DFT results

Task: estimate the mBEEF result for Ni_Pt× (next to 4 Fe and 8 Pt) in Fe₄Ni₄Pt₅ [P-1] (26-atom supercell, referenced to the pure elements) (remark: doubtful: it includes the strain energy of another functional's geometry).
Answer: energy of formation 0.22 eV

Q: What does HISS give for V_Br× (next to 2 Ge and 1 Pb) in a sheet of Br₆Ge₂Pb (periodic cell with 27 atoms) (remark: doubtful)?
A: The total spin magnetic moment of the cell is 1 μ_B.

Q: What does HSEsol give for the (110) face of CuHf₅Zn₄ [P4/mmm] (9.2 Å thick film)?
A: The mean density of states in a window of roughly ±0.2 eV centred on EF is 0.672 states/eV per atom.

Task: estimate the LDA result for Zn_Mg (site 2 of 2) in β-MgMoO₄ (1/4 substitution) (remark: doubtful: it includes the strain energy of another functional's geometry).
Answer: substitution energy 3.18 eV

Q: What does PBEsol give for a (0001) film of V3Ru2Fe2 (about 12 Å thick (on the ordered crystal's own axes), with Co for the outermost Fe)?
A: The magnetic moment per atom is 0.14 Bohr magnetons per atom.

Q: What does WC give for Ba_La in CuLa₂O₄ [Cmce] (1/8 substitution) (remark: doubtful: it includes the strain energy of another functional's geometry)?
A: The substitution energy is 2.15 eV.

Q: What does r2SCAN give for V_Co× in Co₂CuTi [P4/mmm] (periodic cell with 32 atoms) (remark: doubtful)?
A: The mean radial displacement of the defect's first coordination shell (positive outward) is 0.009 Å and the largest displacement magnitude among host-lattice atoms is 0.082 Å.

Task: estimate the r2SCAN+rVV10 result for Niᵢ× in NiSn₂ [Fm-3m] (periodic cell with 24 atoms).
Answer: mean density of states in a window of roughly ±0.4 eV centred on EF 0.395 states/eV per atom

Task: estimate the HSE12s result for the (0001) face of BaPb₃ [R-3m] (5.7 Å thick film).
Answer: E_vac − EF 2.67 eV

Q: What does r2SCAN+D3(BJ)-ATM+SOC give for B₂CLa [R-3m]?
A: The mean density of states in a window of roughly ±0.4 eV centred on EF is 0.277 states/eV per atom.

Task: estimate the PBEsol+D3(BJ) result for Sb₆Se₄Te₅ [C2/m] (remark: doubtful: it includes the strain energy of another functional's geometry).
Answer: ΔHf -0.14 eV/atom

Task: estimate the HSE06 result for Pb_Al in Al₂C [P-3m1] (1/18 substitution).
Answer: mean density of states in a window of roughly ±0.4 eV centred on EF 0.096 states/eV per atom

Q: What does PET-OMat-S (machine-learned potential) give for ordered CoAl₀.₅Ga₁.₅ [Pn-3m]?
A: The cell volume per atom is 15.2 Å^3/atom.

Task: estimate the HISS result for the (11-20) face of Bi₂La₃S [P-3m1] (8.9 Å thick film) (remark: doubtful).
Answer: E_vac − EF 3.24 eV

Q: What does HSE06 give for the (001) face of RhSb [Pnma] (9.5 Å thick film)?
A: The mean density of states in a window of roughly ±0.2 eV centred on EF is 0.289 states/eV per atom.

Q: What does LDA give for V_Si× (site 3 of 7) in CSi₇Sn₈ [P1] (periodic cell with 32 atoms)?
A: The mean density of states in a window of roughly ±0.4 eV centred on EF is 0.196 states/eV per atom.